At the HSE06 ΔSCF on r2SCAN+rVV10 geometries level, a surface Al atom (bonded to 3 O, and to O of the adsorbate; 0.3 Å above the adsorbate-free surface's top heavy atom) beside intact adsorbed MeOH on bare (0001) surface of α-Al₂O₃ (coverage 0.73 per nm²) shows an Al 2p3/2 chemical shift referenced to the substrate's own Al 2p3/2 line of -0.01 eV.
At the PBEsol ΔSCF on r2SCAN+rVV10 geometries level, a surface Al atom (bonded to 6 Ni and 4 Al, and to O of the adsorbate; 0.1 Å above the adsorbate-free surface's top heavy atom; one of 2 alike) beside adsorbed atomic O on pristine NiAl(110) (coverage 1.08 per nm²) (remark: its lab check passed, but had no case like this) shows an Al 2p3/2 chemical shift referenced to the substrate's own Al 2p3/2 line of 0.31 eV.
At the r2SCAN ΔSCF on r2SCAN+rVV10 geometries level, an Al atom (in C3H9AlNO; bonded to O and N, and to 2 N of the surface) of the adsorbed product of the step N-AlMe(OiPr)* + NH3 → N-Al(NH2)(OiPr)* + CH4 (earlier: AlMe2(OiPr) monomer binds at N-H and loses Me as CH4) on AlN(10-10), with one NH2 on each top Al and one H on each top N (coverage 1.08 per nm²) (remark: its lab check passed, but had no case like this; the product may have lower forms) shows an Al 2p3/2 chemical shift referenced to the substrate's own Al 2p3/2 line of 0.27 eV, an initial-state contribution to the Al 2p3/2 core-level shift relative to the substrate peak of -0.24 eV and an Al 2p3/2 XPS shift due to final-state effects, measured from the substrate's own peak of 0.51 eV.
At the r2SCAN ΔSCF on r2SCAN+rVV10 geometries level, a surface Al atom (bonded to 6 Ru and 2 Al, and to Ta of the adsorbate; 0.3 Å below the adsorbate-free surface's top heavy atom) beside intact adsorbed TaCl5 on pristine RuAl(110) (coverage 1.00 per nm²) (remark: its lab check passed, but had no case like this; at best metastable, as a reacted form is lower) shows an Al 2p3/2 chemical shift referenced to the substrate's own Al 2p3/2 line of -0.30 eV, an initial-state contribution to the Al 2p3/2 core-level shift relative to the substrate peak of -0.19 eV and an Al 2p3/2 XPS shift due to final-state effects, measured from the substrate's own peak of -0.11 eV.